Calculated properties

[HSE06] As on Ga's site near the interface of HfO2 on GaAs(110), 1.1 Å into the GaAs from interface 2, the lower (110) face of GaAs against HfO2, at a site bonded to 3 As + 1 O (remark: one site in one model; includes a wider rearrangement of the stack; the defect moves or rebonds away from this site; not converged with the cell's size; this method missed its lab check): E_t − E_v (0/-2), GaAs = 0.90 eV, energy from the 0/-2 defect transition level up to the GaAs CBM = 0.35 eV, thermodynamic transition level ε(0/-2) relative to the valence band maximum of amorphous HfO2 = 4.01 eV, trap depth below the conduction band of amorphous HfO2, 0/-2 transition = 1.55 eV
[HSE06] an As dangling bond (backed by two Ga and one As) with added F near the interface of Al2O3 on As-terminated GaAs(001), 1.2 Å into the GaAs from interface 2, the lower As-terminated (001) face of GaAs against Al2O3 (remark: one site in one model; a lower structure may be missing; the passivant doesn't stay bonded at the defect; the defect moves or rebonds away from this site; its depth differs with its charge; this method missed its lab check): E_t − E_v (0/-2), GaAs = 0.25 eV